{"compound": "AuCu3-type Sn3Th", "method": "r²SCAN", "bare plasma frequency ωpl [eV]": 7.13, "root mean square (RMS) electron velocity on the Fermi surface [×10⁵ m/s]": 8.56, "ρ0 × λ [×10⁻¹⁶ Ω m²]": 8.84}
{"compound": "Ba2Au3Zn4Bi", "space_group": "P-4m2", "method": "r²SCAN", "bare plasma frequency ωpl [eV]": 3.39, "root mean square (RMS) electron velocity on the Fermi surface [×10⁵ m/s]": 5.22, "ρ0 × λ [×10⁻¹⁶ Ω m²]": 24.8, "min. plasma freq. [eV]": 1.61, "max. plasma freq. [eV]": 3.99, "resistivity scaling figure of merit ρλ for the best axis [×10⁻¹⁶ Ω m²]": 18.1}
{"compound": "tetragonal Pd3MnLa2Sb4", "space_group": "P-4m2, tetragonal", "method": "r²SCAN", "bare plasma frequency ωpl [eV]": 2.91, "root mean square (RMS) electron velocity on the Fermi surface [×10⁵ m/s]": 5.03, "ρ0 × λ [×10⁻¹⁶ Ω m²]": 34.5, "min. plasma freq. [eV]": 0.82, "max. plasma freq. [eV]": 3.52, "resistivity scaling figure of merit ρλ for the best axis [×10⁻¹⁶ Ω m²]": 23.9}
{"compound": "monoclinic Rh3SrP3", "space_group": "C2/m, monoclinic", "method": "r²SCAN", "bare plasma frequency ωpl [eV]": 2.85, "root mean square (RMS) electron velocity on the Fermi surface [×10⁵ m/s]": 3.88, "ρ0 × λ [×10⁻¹⁶ Ω m²]": 25.7, "min. plasma freq. [eV]": 2.01, "max. plasma freq. [eV]": 3.87, "resistivity scaling figure of merit ρλ for the best axis [×10⁻¹⁶ Ω m²]": 14.3}
{"compound": "CaLaCuGe", "space_group": "F-43m", "method": "r²SCAN", "bare plasma frequency ωpl [eV]": 2.65, "root mean square (RMS) electron velocity on the Fermi surface [×10⁵ m/s]": 4.97, "ρ0 × λ [×10⁻¹⁶ Ω m²]": 38.1}
{"compound": "monoclinic Co2Sr2Ge2N", "space_group": "C2/m, monoclinic", "method": "r²SCAN", "bare plasma frequency ωpl [eV]": 1.81, "root mean square (RMS) electron velocity on the Fermi surface [×10⁵ m/s]": 2.14, "ρ0 × λ [×10⁻¹⁶ Ω m²]": 37.4, "min. plasma freq. [eV]": 1.25, "max. plasma freq. [eV]": 2.23, "resistivity scaling figure of merit ρλ for the best axis [×10⁻¹⁶ Ω m²]": 24.4}
{"compound": "Mn4GaSnC2", "space_group": "P-6m2", "method": "r²SCAN", "bare plasma frequency ωpl [eV]": 3.22, "root mean square (RMS) electron velocity on the Fermi surface [×10⁵ m/s]": 3.36, "ρ0 × λ [×10⁻¹⁶ Ω m²]": 19.2, "min. plasma freq. [eV]": 1.61, "max. plasma freq. [eV]": 3.77, "resistivity scaling figure of merit ρλ for the best axis [×10⁻¹⁶ Ω m²]": 14.5}
{"compound": "triclinic In6Mg5", "space_group": "P-1, triclinic", "method": "r²SCAN", "bare plasma frequency ωpl [eV]": 7.59, "root mean square (RMS) electron velocity on the Fermi surface [×10⁵ m/s]": 12.0, "ρ0 × λ [×10⁻¹⁶ Ω m²]": 10.9, "min. plasma freq. [eV]": 6.97, "max. plasma freq. [eV]": 8.05, "resistivity scaling figure of merit ρλ for the best axis [×10⁻¹⁶ Ω m²]": 9.98}
{"compound": "LaMgPd2Ga", "space_group": "I-4m2", "method": "r²SCAN", "bare plasma frequency ωpl [eV]": 4.85, "root mean square (RMS) electron velocity on the Fermi surface [×10⁵ m/s]": 5.87, "ρ0 × λ [×10⁻¹⁶ Ω m²]": 12.7, "min. plasma freq. [eV]": 3.97, "max. plasma freq. [eV]": 5.24, "resistivity scaling figure of merit ρλ for the best axis [×10⁻¹⁶ Ω m²]": 10.8}
{"compound": "tetragonal Pd2MgCa2", "space_group": "P4/mbm, tetragonal", "method": "r²SCAN", "bare plasma frequency ωpl [eV]": 4.54, "root mean square (RMS) electron velocity on the Fermi surface [×10⁵ m/s]": 6.61, "ρ0 × λ [×10⁻¹⁶ Ω m²]": 16.4, "min. plasma freq. [eV]": 3.74, "max. plasma freq. [eV]": 4.90, "resistivity scaling figure of merit ρλ for the best axis [×10⁻¹⁶ Ω m²]": 14.0}
{"compound": "hexagonal ZnNiU", "space_group": "P-62m, hexagonal", "method": "r²SCAN", "bare plasma frequency ωpl [eV]": 1.79, "root mean square (RMS) electron velocity on the Fermi surface [×10⁵ m/s]": 1.91, "ρ0 × λ [×10⁻¹⁶ Ω m²]": 32.0, "min. plasma freq. [eV]": 1.76, "max. plasma freq. [eV]": 1.80, "resistivity scaling figure of merit ρλ for the best axis [×10⁻¹⁶ Ω m²]": 30.6}
{"compound": "TmCuSb2", "space_group": "P4/nmm", "method": "r²SCAN", "bare plasma frequency ωpl [eV]": 5.12, "root mean square (RMS) electron velocity on the Fermi surface [×10⁵ m/s]": 8.78, "ρ0 × λ [×10⁻¹⁶ Ω m²]": 19.0, "min. plasma freq. [eV]": 2.47, "max. plasma freq. [eV]": 6.02, "resistivity scaling figure of merit ρλ for the best axis [×10⁻¹⁶ Ω m²]": 14.4}
{"compound": "Y3Au4Ge4", "space_group": "Immm", "method": "r²SCAN", "bare plasma frequency ωpl [eV]": 2.74, "root mean square (RMS) electron velocity on the Fermi surface [×10⁵ m/s]": 5.33, "ρ0 × λ [×10⁻¹⁶ Ω m²]": 38.5, "min. plasma freq. [eV]": 1.75, "max. plasma freq. [eV]": 3.82, "resistivity scaling figure of merit ρλ for the best axis [×10⁻¹⁶ Ω m²]": 21.8}
{"compound": "ScRhP", "space_group": "P21/m", "method": "r²SCAN", "bare plasma frequency ωpl [eV]": 2.77, "root mean square (RMS) electron velocity on the Fermi surface [×10⁵ m/s]": 2.92, "ρ0 × λ [×10⁻¹⁶ Ω m²]": 20.0, "min. plasma freq. [eV]": 1.50, "max. plasma freq. [eV]": 4.23, "resistivity scaling figure of merit ρλ for the best axis [×10⁻¹⁶ Ω m²]": 9.16}
{"compound": "Ti3Co20B6", "space_group": "Fm-3m", "method": "r²SCAN", "bare plasma frequency ωpl [eV]": 2.46, "root mean square (RMS) electron velocity on the Fermi surface [×10⁵ m/s]": 2.06, "ρ0 × λ [×10⁻¹⁶ Ω m²]": 21.3, "spin polarization of the current [%]": 81}
{"compound": "tetragonal Au2La3", "space_group": "I4/mmm, tetragonal", "method": "r²SCAN", "bare plasma frequency ωpl [eV]": 3.34, "root mean square (RMS) electron velocity on the Fermi surface [×10⁵ m/s]": 3.67, "ρ0 × λ [×10⁻¹⁶ Ω m²]": 18.3, "min. plasma freq. [eV]": 1.61, "max. plasma freq. [eV]": 3.93, "resistivity scaling figure of merit ρλ for the best axis [×10⁻¹⁶ Ω m²]": 13.4}